First-principles data

crystal; case; method; result
polar orthorhombic (Pca21) Hf0.5Zr0.5O2 with Si on 3.12% of the cation sites; stress-free, one quasi-random Zr16Hf15SiO64 cell; r²SCAN+rVV10; "mass density ρ 8.082 g cm⁻³; effective polar phonon frequency ω_eff 310 cm⁻¹"
polar orthorhombic (Pca21) Hf0.5Zr0.5O2 with La on 6.25% of the cation sites and compensating vacancies on 1.56% of the O sites; (111) layer biaxially strained by -2%, one Hf15Zr15La2O63 quasirandom cell, no configurational averaging; r²SCAN+rVV10; "mass density ρ 8.261 g cm⁻³; effective polar phonon frequency ω_eff 293 cm⁻¹"
orthorhombic Pca2₁ Hf0.5Zr0.5O2; (111) layer biaxially strained by +2%, one Hf16Zr16O64 quasirandom cell, no configurational averaging; r²SCAN+rVV10; "mass density ρ 8.083 g cm⁻³; effective polar phonon frequency ω_eff 287 cm⁻¹"
P21/c ZrO2 with 6.25% of the cations replaced by Al, charge-balanced by O vacancies at 1.56% site concentration; on a (001) polar-phase template at -2% epitaxial strain, in its own energetically favored orientation, one Zr30Al2O63 quasirandom configuration; r²SCAN+rVV10; "mass density ρ 5.827 g cm⁻³; effective polar phonon frequency ω_eff 355 cm⁻¹"
monoclinic (P21/c) Hf0.5Zr0.5O2 with Gd on 12.5% of the cation sites, Ti on 6.25% of the cation sites and compensating vacancies on 3.12% of the O sites; stress-free, one quasi-random Hf13Zr13Gd4Ti2O62 cell; r²SCAN+rVV10; "mass density ρ 7.717 g cm⁻³; effective polar phonon frequency ω_eff 323 cm⁻¹"
P21/c HfO2 with 9.38% of the cations replaced by Mn, charge-balanced by O vacancies at 4.69% site concentration; zero stress, one Hf29Mn3O61 special quasirandom structure (SQS); r²SCAN+rVV10; "mass density ρ 9.572 g cm⁻³; effective polar phonon frequency ω_eff 341 cm⁻¹"
solid Fe(C5Me5)2; molecular crystal, space group Cmce, 2 formula units per primitive cell; rev-vdW-DF2; "D_calc 1.282 g cm⁻³; length of the shortest crystallographic axis 9.892 Å; intermediate lattice parameter 11.367 Å; longest lattice parameter 15.032 Å; frequency of the lowest optical mode at the Γ point 5 cm⁻¹"
P21/c Hf0.5Zr0.5O2 with 6.25% of the cations replaced by Al, charge-balanced by O vacancies at 1.56% site concentration; on a (001) polar-phase template at -1% epitaxial strain, in its own energetically favored orientation, one Hf15Zr15Al2O63 quasirandom configuration; r²SCAN+rVV10; "mass density ρ 7.845 g cm⁻³; effective polar phonon frequency ω_eff 355 cm⁻¹"